Simulation summary

Within r2SCAN, Al2Pt3Ba (P6/mmm) is found to have an average atomic basin volume of barium from Bader analysis of 23.2 Å³, an average atomic basin volume of platinum from Bader analysis of 25.9 Å³ and an average atomic basin volume of aluminum from Bader analysis of 6.5 Å³.

OsV8 (I4/mmm) was studied in r2SCAN, where its average atomic basin volume of vanadium from Bader analysis equals 12.3 Å³ and its average atomic basin volume of osmium from Bader analysis equals 20.8 Å³.

Within r2SCAN+rVV10, ScAgCl4 (C2/m) is found to have an average atomic basin volume of silver from Bader analysis of 20.5 Å³, an average atomic basin volume of scandium from Bader analysis of 9.7 Å³ and an average atomic basin volume of chlorine from Bader analysis of 28.8 Å³.

InCeCs2Cl6 (Pmmn) was studied in r2SCAN+U, where its average atomic basin volume of cesium from Bader analysis equals 41.1 Å³, its average atomic basin volume of cerium from Bader analysis equals 19.8 Å³, its average atomic basin volume of indium from Bader analysis equals 31.2 Å³ and its average atomic basin volume of chlorine from Bader analysis equals 36.5 Å³.

AlBaH5 (Pna2_1) was studied in r2SCAN, where its average atomic basin volume of barium from Bader analysis equals 25.5 Å³, its average atomic basin volume of aluminum from Bader analysis equals 4.5 Å³ and its average atomic basin volume of hydrogen from Bader analysis equals 10.4 Å³.

Within r2SCAN, Sr2ScTaO6 (Fm-3m) is found to have an average atomic basin volume of strontium from Bader analysis of 16.7 Å³, an average atomic basin volume of scandium from Bader analysis of 7.9 Å³, an average atomic basin volume of tantalum from Bader analysis of 8.7 Å³ and an average atomic basin volume of oxygen from Bader analysis of 13.8 Å³.

Within r2SCAN+rVV10, SnKRbSe3 (P-1) is found to have an average atomic basin volume of rubidium from Bader analysis of 29.4 Å³, an average atomic basin volume of potassium from Bader analysis of 22.7 Å³, an average atomic basin volume of tin from Bader analysis of 21.5 Å³ and an average atomic basin volume of selenium from Bader analysis of 43.6 Å³.

In2Ca3Cl8 (C2/m) was studied in r2SCAN+rVV10, where its average atomic basin volume of calcium from Bader analysis equals 13.1 Å³, its average atomic basin volume of indium from Bader analysis equals 32.6 Å³ and its average atomic basin volume of chlorine from Bader analysis equals 35.1 Å³.

ScCuCs2Br6 (Fm-3m) was studied in r2SCAN+rVV10, where its average atomic basin volume of cesium from Bader analysis equals 35.8 Å³, its average atomic basin volume of copper from Bader analysis equals 13.1 Å³, its average atomic basin volume of scandium from Bader analysis equals 10.5 Å³ and its average atomic basin volume of bromine from Bader analysis equals 34.3 Å³.

Within r2SCAN, Rh2HfEu (P4/mmm) is found to have an average atomic basin volume of europium from Bader analysis of 18.6 Å³, an average atomic basin volume of hafnium from Bader analysis of 12.9 Å³ and an average atomic basin volume of rhodium from Bader analysis of 22.8 Å³.

Within r2SCAN, BiTi3 (P2_1/m) is found to have an average atomic basin volume of titanium from Bader analysis of 15.3 Å³ and an average atomic basin volume of bismuth from Bader analysis of 29.7 Å³.

Within r2SCAN, ZnRh2LaSi (P4/nmm) is found to have an average atomic basin volume of lanthanum from Bader analysis of 20.3 Å³, an average atomic basin volume of rhodium from Bader analysis of 20.6 Å³, an average atomic basin volume of zinc from Bader analysis of 14.9 Å³ and an average atomic basin volume of silicon from Bader analysis of 13.1 Å³.

C10H12BrNO3 (P2_1) was studied in r2SCAN+rVV10, where its average atomic basin volume of carbon from Bader analysis equals 8.5 Å³, its average atomic basin volume of hydrogen from Bader analysis equals 5.8 Å³, its average atomic basin volume of oxygen from Bader analysis equals 15.6 Å³, its average atomic basin volume of nitrogen from Bader analysis equals 14.7 Å³ and its average atomic basin volume of bromine from Bader analysis equals 34.3 Å³.

Within r2SCAN, Zr2Al3 (Fdd2) is found to have an average atomic basin volume of zirconium from Bader analysis of 17.1 Å³ and an average atomic basin volume of aluminum from Bader analysis of 19.6 Å³.

Within r2SCAN, Ta3O6N (Cm) is found to have an average atomic basin volume of tantalum from Bader analysis of 9.5 Å³, an average atomic basin volume of oxygen from Bader analysis of 15.2 Å³ and an average atomic basin volume of nitrogen from Bader analysis of 14.2 Å³.

Within r2SCAN, Sc8C3As2 (C2/m) is found to have an average atomic basin volume of scandium from Bader analysis of 13.5 Å³, an average atomic basin volume of carbon from Bader analysis of 20.9 Å³ and an average atomic basin volume of arsenic from Bader analysis of 40.1 Å³.

NiSc6Sb2 (P-62m) was studied in r2SCAN, where its average atomic basin volume of scandium from Bader analysis equals 14.1 Å³, its average atomic basin volume of nickel from Bader analysis equals 34.3 Å³ and its average atomic basin volume of antimony from Bader analysis equals 39.4 Å³.

AuVNb (Cm) was studied in r2SCAN, where its average atomic basin volume of niobium from Bader analysis equals 15.6 Å³, its average atomic basin volume of vanadium from Bader analysis equals 12.0 Å³ and its average atomic basin volume of gold from Bader analysis equals 21.3 Å³.

Within r2SCAN+rVV10, CdRa2As2 (Cmc2_1) is found to have an average atomic basin volume of radium from Bader analysis of 34.2 Å³, an average atomic basin volume of cadmium from Bader analysis of 24.5 Å³ and an average atomic basin volume of arsenic from Bader analysis of 40.2 Å³.

Ba3Pt8Au (R3m) was studied in r2SCAN, where its average atomic basin volume of barium from Bader analysis equals 20.9 Å³, its average atomic basin volume of platinum from Bader analysis equals 19.8 Å³ and its average atomic basin volume of gold from Bader analysis equals 21.6 Å³.

Al4Au3Ca2Ge2 (Cmmm) was studied in r2SCAN, where its average atomic basin volume of calcium from Bader analysis equals 14.4 Å³, its average atomic basin volume of gold from Bader analysis equals 35.9 Å³, its average atomic basin volume of aluminum from Bader analysis equals 8.2 Å³ and its average atomic basin volume of germanium from Bader analysis equals 26.1 Å³.

Within r2SCAN, TiTa2W3 (P4/mmm) is found to have an average atomic basin volume of titanium from Bader analysis of 10.0 Å³, an average atomic basin volume of tantalum from Bader analysis of 14.7 Å³ and an average atomic basin volume of tungsten from Bader analysis of 19.9 Å³.

Within r2SCAN+rVV10, C20H30Cl2MnN8O4 (P-1) is found to have an average atomic basin volume of manganese from Bader analysis of 10.4 Å³, an average atomic basin volume of carbon from Bader analysis of 8.5 Å³, an average atomic basin volume of oxygen from Bader analysis of 15.8 Å³, an average atomic basin volume of nitrogen from Bader analysis of 11.3 Å³, an average atomic basin volume of hydrogen from Bader analysis of 6.2 Å³ and an average atomic basin volume of chlorine from Bader analysis of 32.8 Å³.

Within r2SCAN, Al6MnTa6 (R-3m) is found to have an average atomic basin volume of tantalum from Bader analysis of 18.3 Å³, an average atomic basin volume of manganese from Bader analysis of 22.2 Å³ and an average atomic basin volume of aluminum from Bader analysis of 12.4 Å³.

Within r2SCAN+rVV10, CeCsS2 (R-3m) is found to have an average atomic basin volume of cesium from Bader analysis of 37.2 Å³, an average atomic basin volume of cerium from Bader analysis of 20.9 Å³ and an average atomic basin volume of sulfur from Bader analysis of 34.0 Å³.

CsAgPS3 (C2/m) was studied in r2SCAN+rVV10, where its average atomic basin volume of cesium from Bader analysis equals 35.7 Å³, its average atomic basin volume of silver from Bader analysis equals 27.1 Å³, its average atomic basin volume of phosphorus from Bader analysis equals 10.9 Å³ and its average atomic basin volume of sulfur from Bader analysis equals 30.1 Å³.

Within r2SCAN, Bi3Zr12Hf (Pmmm) is found to have an average atomic basin volume of hafnium from Bader analysis of 25.3 Å³, an average atomic basin volume of zirconium from Bader analysis of 20.7 Å³ and an average atomic basin volume of bismuth from Bader analysis of 31.9 Å³.

C9H14GdN3O10 (P-1) was studied in r2SCAN+rVV10, where its average atomic basin volume of nitrogen from Bader analysis equals 12.1 Å³, its average atomic basin volume of hydrogen from Bader analysis equals 4.3 Å³, its average atomic basin volume of gadolinium from Bader analysis equals 13.9 Å³, its average atomic basin volume of carbon from Bader analysis equals 6.0 Å³ and its average atomic basin volume of oxygen from Bader analysis equals 16.8 Å³.

Within r2SCAN, Zn3LaGe2 (C2/m) is found to have an average atomic basin volume of lanthanum from Bader analysis of 23.3 Å³, an average atomic basin volume of zinc from Bader analysis of 15.5 Å³ and an average atomic basin volume of germanium from Bader analysis of 22.8 Å³.

Ir2Cu2Ca5O12 (P1) was studied in r2SCAN+U, where its average atomic basin volume of calcium from Bader analysis equals 11.7 Å³, its average atomic basin volume of copper from Bader analysis equals 11.4 Å³, its average atomic basin volume of iridium from Bader analysis equals 11.1 Å³ and its average atomic basin volume of oxygen from Bader analysis equals 13.7 Å³.

Within r2SCAN+rVV10, Ag2BaGeSe2S2 (C2) is found to have an average atomic basin volume of silver from Bader analysis of 21.7 Å³, an average atomic basin volume of barium from Bader analysis of 26.6 Å³, an average atomic basin volume of germanium from Bader analysis of 13.7 Å³, an average atomic basin volume of selenium from Bader analysis of 30.3 Å³ and an average atomic basin volume of sulfur from Bader analysis of 27.2 Å³.

Ru5Ta2Ge (Pbam) was studied in r2SCAN, where its average atomic basin volume of tantalum from Bader analysis equals 12.2 Å³, its average atomic basin volume of ruthenium from Bader analysis equals 15.8 Å³ and its average atomic basin volume of germanium from Bader analysis equals 12.9 Å³.